crystal, symmetry, case, theory, remark, result
Ta2Nb5, -, "(0001)-cut slab, roughly 13 Å in thickness, a {111} face of the cubic parent, outermost tantalum substituted with vanadium", DFT (PBEsol), -, average nearest-neighbor distance ⟨dNN⟩ 2.646 Å; thickness d from the bottommost to the topmost atom 11.23 Å; separation between a replacement atom and the closest atom in the rest of the thin film 2.342 Å
Rh4Pt5Zn, P4/mmm, "(110) surface, 5.8 Å film", TM, doubtful: it includes the strain energy of another functional's geometry, E_surf 2.59 J/m²
rhombohedral LuBiO2(11-20), "R-3m, rhombohedral", 5.1 Å thick film, r2SCAN meta-GGA, -, average nearest-neighbor distance ⟨dNN⟩ 2.192 Å; extent of the slab's atomic coordinates along the surface normal 3.135 Å; shortest nearest-neighbor distance 2.122 Å
Ca2MgRh3, -, "(10-10)-cut slab, about 10 Å thick, orientation given in the ordered crystal's axes, with barium in place of the outermost calcium", r2SCAN meta-GGA, -, D(E) averaged from about 0.2 eV below to about 0.2 eV above EF 0.690 states/eV per atom
orthorhombic Ti5Te, "Cmmm, orthorhombic", "point defect V_Ti[0] (site 3 of 3), 36-site supercell", DFT (PBEsol), -, D(E) averaged from about 0.4 eV below to about 0.4 eV above EF 1.319 states/eV per atom
AA-stacked graphite (C), -, "point defect H_i[0], 72-site supercell", HSE06 hybrid DFT, -, calculated occupied-unoccupied gap 0.000 eV; net μ_spin per cell 1 μ_B; largest atomic spin magnetic moment 0.374 μ_B
monoclinic NbMoGe4, "C2/m, monoclinic", "point defect Cr_Mo, 1 of 6 replaced", HISS, -, D(E) averaged from about 0.4 eV below to about 0.4 eV above EF 0.246 states/eV per atom
monoclinic TiAgIn, "C2/m, monoclinic", -, PBEsol+SOC, -, D(E) averaged from about 0.2 eV below to about 0.2 eV above EF 0.766 states/eV per atom; largest atomic spin magnetic moment 0.437 μ_B; magnitude of the largest atomic orbital magnetic moment 0.009 μ_B
monoclinic LaPtGeSi, "P21/m, monoclinic", -, r2SCAN meta-GGA, -, D(E) averaged from about 0.2 eV below to about 0.2 eV above EF 0.333 states/eV per atom
hexagonal Sc3IrRh2Sn3(10-10), "P-62m, hexagonal", 19.2 Å thick film, DFT (PBEsol), -, D(E) averaged from about 0.2 eV below to about 0.2 eV above EF 0.700 states/eV per atom
NiAuIn4, P4/mmm, "(101) surface, 14.6 Å film", HSE06 hybrid DFT, -, D(E) averaged from about 0.2 eV below to about 0.2 eV above EF 0.368 states/eV per atom
cubic RhPdAgIn, "F-43m, cubic", -, DFT (PBEsol), -, frequency of the lowest Γ-point optical mode (negative values denote imaginary frequencies) 143.8 cm^-1